Calculated properties

Mg6Ir5Cu (space group Cmmm, no. 65); r2SCAN; calculated band gap including spin-orbit coupling: 0.00 eV
La3Au2Sb3 (space group P63/mmc, no. 194); r²SCAN+rVV10; calculated band gap including spin-orbit coupling: 0.00 eV
BaPd4SnP2 (space group P4/mmm); r2SCAN; calculated band gap including spin-orbit coupling: 0.00 eV
Sn3AsSe6 (space group P21/m, no. 11); HSE06; calculated band gap including spin-orbit coupling: 0.00 eV
WMnP2 (space group P63/mmc, no. 194); r2SCAN; calculated band gap including spin-orbit coupling: 0.00 eV
TlTe2O6 (space group Fd-3m, no. 227); HSE06; calculated band gap including spin-orbit coupling: 0.00 eV
Ta2VFe5B2 (space group P4/mbm, no. 127); r2SCAN; calculated band gap including spin-orbit coupling: 0.00 eV
VSb4O12 (space group P1, no. 1); HSE06; calculated band gap including spin-orbit coupling: 2.83 eV